DFT results

rev-vdW-DF2 gives the elementary step *MoF5 → *MoF4 + *F on tetragonal-phase MoSi2(110) with mixed Mo/Si termination (remark: it probably has a faster way to split) a dTS(Mo-F), breaking bond of 2.90 Å, a rigid-slab imaginary frequency at the first-order saddle point, given as a positive number of 114 1/cm, a net Bader charge on the adsorbate in the activated complex of -1.46 e and a ZPE correction to Ea,fwd of -0.03 eV.